Calculated properties

- wurtzite ZnO [P63mc], N on O's site, neutral, 1 unpaired electron, 1e20 defects/cm³: HSE06 (partly with r2SCAN force constants) + T-matrix and Boltzmann transport (remark: the same calculation in r2SCAN missed its lab check; leaves out scattering by the defect's spin or reorientation; the change in the bonds probably reaches beyond the atoms calculated) average phonon-defect relaxation rate 1/τ at 1.5 THz, force-constant change only 12 ns⁻¹, average phonon-defect relaxation rate 1/τ at 2 THz, force-constant change only 27 ns⁻¹, average phonon-defect relaxation rate 1/τ at 3 THz, force-constant change only 29 ns⁻¹, average phonon-defect relaxation rate 1/τ at 4 THz, force-constant change only 16 ns⁻¹
- 4H-SiC [P63mc], Ca on C's site, 4H polytype, hexagonal (h) C site, charge +3, 1 unpaired electron, Ca relaxed off the site, no free-carrier scattering, 1e20 defects/cm³: r2SCAN + T-matrix and Boltzmann transport (remark: this method missed its lab check on dopants that give free carriers; the defect's scattering is probably a little low; leaves out scattering by the defect's spin or reorientation; rough, as its electronic state depends on the k-points) average phonon-defect relaxation rate 1/τ at 2 THz, force-constant change only 1.2 ns⁻¹, average phonon-defect relaxation rate 1/τ at 3 THz, force-constant change only 18 ns⁻¹, average phonon-defect relaxation rate 1/τ at 4 THz, force-constant change only 260 ns⁻¹, average phonon-defect relaxation rate 1/τ at 6 THz, force-constant change only 150 ns⁻¹, average phonon-defect relaxation rate 1/τ at 8 THz, force-constant change only 210 ns⁻¹, average phonon-defect relaxation rate 1/τ at 12 THz, force-constant change only 180 ns⁻¹
- ZnInGaO4 [R3m], point defect P_Zn, ordered host, 1×10²⁰ defects per cm³ in charge state +3, excluding free-carrier scattering: r2SCAN + T-matrix and Boltzmann transport (remark: this method missed its lab check on dopants that give free carriers; the defect's scattering is probably a little low; the real, disordered material conducts heat much less well) average phonon-defect relaxation rate 1/τ at 0.5 THz, force-constant change only 0.099 ns⁻¹, average phonon-defect relaxation rate 1/τ at 1 THz, force-constant change only 2.2 ns⁻¹
- C [Fd-3m], interstitial Na, charge -1, no free-carrier scattering, 1e20 defects/cm³: r2SCAN + T-matrix and Boltzmann transport (remark: this method missed its lab check on dopants that give free carriers) average phonon-defect relaxation rate 1/τ at 4 THz, force-constant change only 1.6 ns⁻¹, average phonon-defect relaxation rate 1/τ at 6 THz, force-constant change only 11 ns⁻¹, average phonon-defect relaxation rate 1/τ at 8 THz, force-constant change only 48 ns⁻¹, average phonon-defect relaxation rate 1/τ at 12 THz, force-constant change only 240 ns⁻¹, average phonon-defect relaxation rate 1/τ at 16 THz, force-constant change only 250 ns⁻¹, average phonon-defect relaxation rate 1/τ at 24 THz, force-constant change only 220 ns⁻¹
- cubic In2O3, point defect La_In, In site with C2 symmetry, charge state +2, free-carrier scattering neglected, defect concentration 1 × 10²⁰ cm⁻³: PBEsol (partly with r2SCAN force constants) + T-matrix and Boltzmann transport (remark: the same calculation in r2SCAN missed its lab check on dopants that give free carriers; the defect's scattering is probably a little low; rough, as an atom is too loosely held to be harmonic) average phonon-defect relaxation rate 1/τ at 0.5 THz, force-constant change only 1.2 ns⁻¹, average phonon-defect relaxation rate 1/τ at 1 THz, force-constant change only 40 ns⁻¹, average phonon-defect relaxation rate 1/τ at 1.5 THz, force-constant change only 150 ns⁻¹, average phonon-defect relaxation rate 1/τ at 2 THz, force-constant change only 94 ns⁻¹, average phonon-defect relaxation rate 1/τ at 3 THz, force-constant change only 110 ns⁻¹, average phonon-defect relaxation rate 1/τ at 4 THz, force-constant change only 93 ns⁻¹
- beta-Si3N4 [P63/m], interstitial Au, charge +1, no free-carrier scattering, 1e20 defects/cm³: r2SCAN + T-matrix and Boltzmann transport (remark: this method missed its lab check on dopants that give free carriers; the defect's scattering is probably a little low; this method makes the pure crystal's conductivity far too high) average phonon-defect relaxation rate 1/τ at 2 THz, force-constant change only 0.55 ns⁻¹, average phonon-defect relaxation rate 1/τ at 3 THz, force-constant change only 12 ns⁻¹, average phonon-defect relaxation rate 1/τ at 4 THz, force-constant change only 7.4 ns⁻¹, average phonon-defect relaxation rate 1/τ at 6 THz, force-constant change only 22 ns⁻¹, average phonon-defect relaxation rate 1/τ at 8 THz, force-constant change only 18 ns⁻¹, average phonon-defect relaxation rate 1/τ at 12 THz, force-constant change only 37 ns⁻¹
- diamond cubic Si, point defect B_i, defects of charge -1 at 1 × 10²⁰ cm⁻³, no scattering by free electrons or holes: HSE06 (partly with r2SCAN force constants) + T-matrix and Boltzmann transport (remark: the same calculation in r2SCAN missed its lab check on dopants that give free carriers; rough, as its electronic state depends on the k-points) average phonon-defect relaxation rate 1/τ at 1 THz, force-constant change only 0.29 ns⁻¹, average phonon-defect relaxation rate 1/τ at 1.5 THz, force-constant change only 1.8 ns⁻¹, average phonon-defect relaxation rate 1/τ at 2 THz, force-constant change only 8.1 ns⁻¹, average phonon-defect relaxation rate 1/τ at 3 THz, force-constant change only 120 ns⁻¹, average phonon-defect relaxation rate 1/τ at 4 THz, force-constant change only 140 ns⁻¹, average phonon-defect relaxation rate 1/τ at 6 THz, force-constant change only 120 ns⁻¹
- zinc-blende AlSb, point defect Ti_Al, 1 × 10^20 defects per cm^3, each with charge -1 and 2 unpaired electrons, no phonon scattering by free carriers: r2SCAN + T-matrix and Boltzmann transport (remark: this method missed its lab check on dopants that give free carriers; the defect's scattering is probably a little low; leaves out scattering by the defect's spin or reorientation) average phonon-defect relaxation rate 1/τ at 0.5 THz, force-constant change only 0.082 ns⁻¹, average phonon-defect relaxation rate 1/τ at 1 THz, force-constant change only 1.9 ns⁻¹, average phonon-defect relaxation rate 1/τ at 1.5 THz, force-constant change only 29 ns⁻¹, average phonon-defect relaxation rate 1/τ at 2 THz, force-constant change only 64 ns⁻¹, average phonon-defect relaxation rate 1/τ at 3 THz, force-constant change only 34 ns⁻¹
- β-Ga2O3 [C2/m], point defect Br_O, 3-fold O site, two of its bonds to octahedral Ga, q = +1, without phonon-carrier scattering, defect density 1e20 cm⁻³: HSE06 (partly with r2SCAN force constants) + T-matrix and Boltzmann transport (remark: the same calculation in r2SCAN missed its lab check on dopants that give free carriers; the defect's scattering is probably a little low; the longest shear waves are probably too slow) average phonon-defect relaxation rate 1/τ at 1 THz, force-constant change only 0.39 ns⁻¹
- wurtzite GaN [P63mc], Re on Ga's site, charge +2, 2 unpaired electrons, no free-carrier scattering, 1e20 defects/cm³: r2SCAN + T-matrix and Boltzmann transport (remark: this method missed its lab check on dopants that give free carriers; the defect's scattering is probably a little low; leaves out scattering by the defect's spin or reorientation) average phonon-defect relaxation rate 1/τ at 1 THz, force-constant change only 0.039 ns⁻¹, average phonon-defect relaxation rate 1/τ at 1.5 THz, force-constant change only 0.21 ns⁻¹, average phonon-defect relaxation rate 1/τ at 2 THz, force-constant change only 0.69 ns⁻¹, average phonon-defect relaxation rate 1/τ at 3 THz, force-constant change only 4.2 ns⁻¹, average phonon-defect relaxation rate 1/τ at 4 THz, force-constant change only 32 ns⁻¹, average phonon-defect relaxation rate 1/τ at 6 THz, force-constant change only 39 ns⁻¹